{"formula": "K₆MgO₄", "sg": "#186", "xc": "DFT (r2SCAN)", "maximum TSM electromechanical coupling k² [%]": 0.4, "largest thin-film piezoelectric coefficient e_31,f [C/m²]": 0.12, "maximum energy harvesting figure of merit [GPa]": 0.21}
{"formula": "YCrO4", "sg": "I4122", "xc": "r2SCAN+U and HSE06", "maximum TSM electromechanical coupling k² [%]": 0.1, "largest thin-film piezoelectric coefficient e_31,f [C/m²]": 0.15, "maximum energy harvesting figure of merit [GPa]": 0.3}
{"formula": "RbFe(HPO3)2", "sg": "P63mc", "xc": "r2SCAN+U and HSE06", "maximum TSM electromechanical coupling k² [%]": 2.6, "largest thin-film piezoelectric coefficient e_31,f [C/m²]": 0.14, "maximum energy harvesting figure of merit [GPa]": 0.42}
{"formula": "Mg₃Se₂S", "sg": "#9", "xc": "r2SCAN+rVV10 and r2SCAN", "maximum TSM electromechanical coupling k² [%]": 4.5, "largest thin-film piezoelectric coefficient e_31,f [C/m²]": 0.28, "maximum energy harvesting figure of merit [GPa]": 1.4}
{"formula": "weberite-type Y₃TaO₇", "sg": "#20", "xc": "DFT (r2SCAN)", "maximum TSM electromechanical coupling k² [%]": 0.2, "largest thin-film piezoelectric coefficient e_31,f [C/m²]": 0.27, "maximum energy harvesting figure of merit [GPa]": 0.4}
{"formula": "Sr₄BiAsO", "sg": "#107", "xc": "r2SCAN+rVV10 and r2SCAN", "maximum TSM electromechanical coupling k² [%]": 1.7, "largest thin-film piezoelectric coefficient e_31,f [C/m²]": 0.26, "maximum energy harvesting figure of merit [GPa]": 0.51}
{"formula": "YPtSb", "sg": "F-43m", "xc": "DFT (r2SCAN)", "maximum TSM electromechanical coupling k² [%]": 1.4, "largest thin-film piezoelectric coefficient e_31,f [C/m²]": 0.41, "maximum energy harvesting figure of merit [GPa]": 1.0}
{"formula": "LaZn₂PN₄", "sg": "#121", "xc": "DFT (r2SCAN)", "maximum TSM electromechanical coupling k² [%]": 1.4, "largest thin-film piezoelectric coefficient e_31,f [C/m²]": 0.67, "maximum energy harvesting figure of merit [GPa]": 2.8}
{"formula": "ordered CdGe₀.₅Si₀.₅P₂", "sg": "#82", "xc": "DFT (r2SCAN)", "maximum TSM electromechanical coupling k² [%]": 0.4, "largest thin-film piezoelectric coefficient e_31,f [C/m²]": 0.17, "maximum energy harvesting figure of merit [GPa]": 0.2}
{"formula": "AgZnPS₄", "sg": "#33", "xc": "DFT (r2SCAN)", "maximum TSM electromechanical coupling k² [%]": 1.2, "largest thin-film piezoelectric coefficient e_31,f [C/m²]": 0.21, "maximum energy harvesting figure of merit [GPa]": 0.6}
{"formula": "Ag₃Ge₅P₆", "sg": "#217", "xc": "DFT (r2SCAN)", "maximum TSM electromechanical coupling k² [%]": 0.2, "largest thin-film piezoelectric coefficient e_31,f [C/m²]": 0.12, "maximum energy harvesting figure of merit [GPa]": 0.1}
{"formula": "RbMgBO₃", "sg": "#198", "xc": "DFT (r2SCAN)", "maximum TSM electromechanical coupling k² [%]": 0.0, "largest thin-film piezoelectric coefficient e_31,f [C/m²]": 0.01, "maximum energy harvesting figure of merit [GPa]": 0}
{"formula": "Y₃BO₆", "sg": "#36", "xc": "DFT (r2SCAN)", "maximum TSM electromechanical coupling k² [%]": 4.1, "largest thin-film piezoelectric coefficient e_31,f [C/m²]": 0.80, "maximum energy harvesting figure of merit [GPa]": 4.9}
{"formula": "MnGa₂TeSe₃", "sg": "#1", "xc": "r2SCAN+rVV10 and PBEsol+U", "maximum TSM electromechanical coupling k² [%]": 0.5, "largest thin-film piezoelectric coefficient e_31,f [C/m²]": 0.14, "maximum energy harvesting figure of merit [GPa]": 0.21}
{"formula": "In₂SnSe₅", "sg": "#1", "xc": "r2SCAN+rVV10 and r2SCAN", "maximum TSM electromechanical coupling k² [%]": 5.5, "largest thin-film piezoelectric coefficient e_31,f [C/m²]": 0.48, "maximum energy harvesting figure of merit [GPa]": 2.0}
{"formula": "SrB₂Se₄", "sg": "#9", "xc": "DFT (r2SCAN)", "maximum TSM electromechanical coupling k² [%]": 11.0, "largest thin-film piezoelectric coefficient e_31,f [C/m²]": 0.48, "maximum energy harvesting figure of merit [GPa]": 2.3}
{"formula": "BaSc₂F₈", "sg": "#5", "xc": "DFT (r2SCAN)", "maximum TSM electromechanical coupling k² [%]": 11.0, "largest thin-film piezoelectric coefficient e_31,f [C/m²]": 0.67, "maximum energy harvesting figure of merit [GPa]": 5.8}
{"formula": "DyAgTe₂", "sg": "#113", "xc": "r2SCAN+rVV10 and r2SCAN", "maximum TSM electromechanical coupling k² [%]": 2.4, "largest thin-film piezoelectric coefficient e_31,f [C/m²]": 0.61, "maximum energy harvesting figure of merit [GPa]": 2.5}
{"formula": "MgGa₂S₄", "sg": "#82", "xc": "DFT (r2SCAN)", "maximum TSM electromechanical coupling k² [%]": 1.9, "largest thin-film piezoelectric coefficient e_31,f [C/m²]": 0.27, "maximum energy harvesting figure of merit [GPa]": 0.98}
{"formula": "CuAlCr₄S₈", "sg": "#216", "xc": "r2SCAN and HSE06", "maximum TSM electromechanical coupling k² [%]": 0.0, "largest thin-film piezoelectric coefficient e_31,f [C/m²]": 0.01, "maximum energy harvesting figure of merit [GPa]": 0}
{"formula": "BaNiF₄", "sg": "#36", "xc": "r2SCAN+U and HSE06", "maximum TSM electromechanical coupling k² [%]": 11.7, "largest thin-film piezoelectric coefficient e_31,f [C/m²]": 0.87, "maximum energy harvesting figure of merit [GPa]": 6.8}
{"formula": "Na2Ca3Ta2O9", "sg": "R32", "xc": "DFT (r2SCAN)", "maximum TSM electromechanical coupling k² [%]": 2.0, "largest thin-film piezoelectric coefficient e_31,f [C/m²]": 0.46, "maximum energy harvesting figure of merit [GPa]": 2.0}
{"formula": "Al8SbAs7", "sg": "F-43m", "xc": "DFT (r2SCAN)", "maximum TSM electromechanical coupling k² [%]": 0.1, "largest thin-film piezoelectric coefficient e_31,f [C/m²]": 0.09, "maximum energy harvesting figure of merit [GPa]": 0.1}
{"formula": "IrPTe", "sg": "#198", "xc": "DFT (r2SCAN)", "maximum TSM electromechanical coupling k² [%]": 0.2, "largest thin-film piezoelectric coefficient e_31,f [C/m²]": 0.20, "maximum energy harvesting figure of merit [GPa]": 0.2}
{"formula": "ullmannite-type IrSbSe", "sg": "P213", "xc": "DFT (r2SCAN)", "maximum TSM electromechanical coupling k² [%]": 0.1, "largest thin-film piezoelectric coefficient e_31,f [C/m²]": 0.11, "maximum energy harvesting figure of merit [GPa]": 0.1}
{"formula": "beta1-K₂ThF₆", "xc": "DFT (r2SCAN)", "maximum TSM electromechanical coupling k² [%]": 6.4, "largest thin-film piezoelectric coefficient e_31,f [C/m²]": 0.38, "maximum energy harvesting figure of merit [GPa]": 2.8}
{"formula": "LaY3O6", "sg": "C2", "xc": "DFT (r2SCAN)", "maximum TSM electromechanical coupling k² [%]": 0.2, "largest thin-film piezoelectric coefficient e_31,f [C/m²]": 0.13, "maximum energy harvesting figure of merit [GPa]": 0.1}
{"formula": "La3FeInS7", "sg": "P63", "xc": "r2SCAN and HSE06", "maximum TSM electromechanical coupling k² [%]": 8.8, "largest thin-film piezoelectric coefficient e_31,f [C/m²]": 0.80, "maximum energy harvesting figure of merit [GPa]": 3.3}
{"formula": "BiCrAsO6", "sg": "C2", "xc": "r2SCAN+U and HSE06", "maximum TSM electromechanical coupling k² [%]": 46.7, "largest thin-film piezoelectric coefficient e_31,f [C/m²]": 5.50, "maximum energy harvesting figure of merit [GPa]": 52.8}
{"formula": "Te₂Se", "sg": "#186", "xc": "r2SCAN+rVV10 and r2SCAN", "maximum TSM electromechanical coupling k² [%]": 10.8, "largest thin-film piezoelectric coefficient e_31,f [C/m²]": 1.62, "maximum energy harvesting figure of merit [GPa]": 2.8}
{"formula": "CoSi₃P₃", "sg": "#4", "xc": "DFT (r2SCAN)", "maximum TSM electromechanical coupling k² [%]": 0.0, "largest thin-film piezoelectric coefficient e_31,f [C/m²]": 0.08, "maximum energy harvesting figure of merit [GPa]": 0.03}
{"formula": "CuGa₃As₂Te₂", "sg": "#115", "xc": "r2SCAN+rVV10 and r2SCAN", "maximum TSM electromechanical coupling k² [%]": 0.5, "largest thin-film piezoelectric coefficient e_31,f [C/m²]": 0.17, "maximum energy harvesting figure of merit [GPa]": 0.2}